Calculations on NbTiO$_4$ [Pmma] with GGA-PBEsol (remark: doubtful: the average over energy may be far from the value at the Fermi level itself, and can even change the other way) yield a density of states within about 0.4 eV of the Fermi level of 0.603 states/eV per atom.

Calculations on MoW$_3$Si$_8$ [P2/m] ((010) in-plane biaxial strain of -3.6%, no out-of-plane cell relaxation) with GGA-PBEsol yield a density of states within about 0.4 eV of the Fermi level of 0.094 states/eV per atom, an energy relative to the unstrained cell of 75.24 meV/atom and a mean in-plane stress, positive in tension of -27.66 GPa.

With GGA-PBEsol, we obtain for Al$_2$CuRu [Cmmm] ((100) in-plane biaxial strain of -1%) a density of states within about 0.4 eV of the Fermi level of 0.306 states/eV per atom, an energy relative to the unstrained cell of 1.788 meV/atom and a mean in-plane stress, positive in tension of -2.139 GPa.

Calculations on CuAgAs2S2 [Pmn21] with PBE+D3 yield a density of states within about 0.4 eV of the Fermi level of 0.097 states/eV per atom.

With GGA-PBE, we obtain for Nb$_2$MoN$_3$ [C2/m] a density of states within about 0.4 eV of the Fermi level of 0.410 states/eV per atom.

With GGA-PBE, we obtain for TiHfSbP [P$\bar{3}$m1] (ordered P3m1 structure with 10% unlike-atom pairs) a density of states within about 0.4 eV of the Fermi level of 0.369 states/eV per atom and an energy relative to the P63mc order of 6.299 meV/atom.

With rev-vdW-DF2, we obtain for NbZrHf$_2$Te$_8$ [P$\bar{3}$m1] a density of states within about 0.4 eV of the Fermi level of 0.424 states/eV per atom.

With GGA-PBEsol, we obtain for Ti$_2$TaHf$_3$N$_6$ [C2/m] ((001) in-plane biaxial strain of -4.5%) a density of states within about 0.4 eV of the Fermi level of 0.360 states/eV per atom, an energy relative to the unstrained cell of 90.44 meV/atom and a mean in-plane stress, positive in tension of -31.95 GPa.

Calculations on NbTiSi$_4$ [Pmma] ((001) in-plane biaxial strain of -1.5%) with DFT-LDA yield a density of states within about 0.4 eV of the Fermi level of 0.361 states/eV per atom.

With PBE+D3(BJ), we obtain for PtMo$_2$TiS$_8$ [P3m1] ((0001) in-plane biaxial strain of -1%) a density of states within about 0.4 eV of the Fermi level of 0.326 states/eV per atom, an energy relative to the unstrained cell of 2.455 meV/atom and a mean in-plane stress, positive in tension of -2.177 GPa.

With GGA-PBEsol, we obtain for Nb$_2$Ti$_3$HfN$_6$ [P3m1] (P = 6 GPa) a density of states within about 0.4 eV of the Fermi level of 0.408 states/eV per atom.

Calculations on Pt$_2$FeRe [Pmmm] (in the MnFePt$_2$ lattice) with GGA-PBEsol yield a density of states within about 0.4 eV of the Fermi level of 1.153 states/eV per atom and a largest spin moment on one atom of 2.611 μB.